intermetallic ZrIrCuIn (#216) was studied in PET-MAD-S 1.6 (machine-learned potential), where its bulk modulus B0 equals 144 GPa.

Within r2SCAN+D3(BJ)-ATM, Rb2MgCl4 (rubidium magnesium chloride) (#139) is found to have a static εr of 6.4.

BaAl2S4 (barium aluminum sulfide) (#97) was studied in optB88-vdW, where its formation energy from the elements equals -1.77 eV per atom.

Within DFT-HSE06, ordered In0.6Ga0.4P0.6As0.4 (#44) (-1% (001) biaxial strain) is found to have a calculated band-gap energy of 1.18 eV.

CaH2 (Fm-3m) was studied in DFT-HSE06, where its calculated band-gap energy equals 1.07 eV.

InSnSb (indium tin antimonide) (#156) (uniaxial strain ∥ [0001]: +1.5%) was studied in DFT (LDA), where its volume equals 27.9 Å3/atom.

Within DFT-HSE06, intermetallic TiHg (#123) is found to have a spin polarization around the Fermi energy of 20.44 % and a maximum atom-resolved spin moment of 0.929 μB.

Within DFT-PBEsol, LaPt2Si2 (lanthanum platinum silicide) (#139) is found to have a DOS within ~0.2 eV of EF of 0.617 states/eV per atom, a directionally averaged bare plasma frequency of 4.912 eV, a bare in-plane plasma frequency ωp,ab of 4.581 eV, a Drude plasma frequency for light polarized along c of 5.515 eV, a mean ρ0 × λ over crystal directions of 11.44 10⁻¹⁶ Ω m² and an in-plane ρ0 × λ (⊥ c) of 12.38 10⁻¹⁶ Ω m².